1. Ga2AlAsSb2 (Pm, no. 6), Zn atom occupying a Ga lattice site (ZnGa) (site 1 of 4), 1 of 8 replaced: LDA (remark: doubtful: it includes the strain energy of another functional's geometry) substitution energy 0.5 eV
2. MgCu2SiS3Se (Cm), Br substituting for S (site 2 of 2), 1 in 12: r2SCAN substitution energy 1.7 eV